Computed values

We ran rev-vdW-DF2 on 2-atom Nb cluster on the clean buckled-dimer Si(100)-p(2×2) surface (lowest-energy geometry found, no chemical reaction with the support) (remark: the same calculation in r2SCAN+rVV10 missed its lab check; may include a change of the surface itself; rests on an intact structure that is metastable against reacting with the surface; the program warned about an electronic state) and found that its binding energy per atom against free atoms (positive if bound) is 6.08 eV.